First-principles data

We ran HSE06 on strontium magnesium telluride (SrMgTe₂) (#14) and found that its calculated direct band gap is 2.70 eV and its calculated E_g^SOC is 2.51 eV.

We ran r2SCAN, with faces that a learned potential relaxed and DFT didn't on M-niobium pentoxide and found that its formation energy of a 5 nm nanoparticle from MLIP-relaxed slabs (no DFT relaxation) is -2.767 eV/atom.